crystal	space group	case	theory	defect formation enthalpy ΔHf [eV]
ordered Sn0.375Si0.625	No. 6	neutral Si monovacancy (VSi) (site 5 of 5), 32-atom host supercell, Sn-rich regime	DFT-r2SCAN	2.93